We ran MACE-MPA-0 (machine-learned potential) on L12 FeNi3 (#221) (remark: doubtful: the cell and its end members may not have kept one structure) and found that its alloy formation energy referenced to the Fm-3m phases of iron and nickel is -119.5 meV/atom.